Calculated properties

| Compound | Space group | Theory | Nearest neighbours (Zn–O) [Å] | Nearest neighbours (Co–O) [Å] | Nearest neighbours (Pb–O) [Å] |
|---|---|---|---|---|---|
| Pb2ZnCoO6 | R3 | r2SCAN+U | 2.03 | 2.04 | 2.14 |